DFT results

P substituting for C (site 6 of 6) in SnSi5C6 (P3m1) (1 in 24) was studied in PET-OMAD-S (machine-learned potential), where its substitutional energy equals 1.1 eV.